We ran PBEsol0 on GeSi₂N₄ [Imma] and found that its calculated maximum gap around the Fermi energy is 3.876 eV and its calculated HOMO-LUMO gap is 3.876 eV.